In-Ga-O in the amorphous phase (In:Ga at. ratio 1:2), Ga atom (bonded to 4 O at 1.78 to 1.89 Å), melt-quench model no. 8, without defects | r²SCAN (remark: such values missed their lab check; a learned potential made the glass) | quadrupole coupling C_Q of ⁷¹Ga -17.1 MHz | field-gradient asymmetry η 0.47